{"formula": "thermal ALD of NiSi on Ni/Si-terminated NiSi(111) from NiCp2, then SiH2I2", "case": "doses: 10 Pa for 2 s then 100 Pa for 10 s, with 5 s purges", "xc": "a mean-field microkinetic model on r²SCAN+rVV10//rev-vdW-DF2 (worse than guessing on published processes)", "remark": "this model missed its lab check; the model has no sink for the precursor's carbon, so any that stays limits growth; some by-products' volatility is assumed; no growth of NiSi; that may be false, as this functional puts deposition too far uphill; not yet steady", "net Ni deposition per ALD cycle at 100 °C [atoms/nm²]": 0.00, "net Si deposition per ALD cycle at 100 °C [atoms/nm²]": 0.031}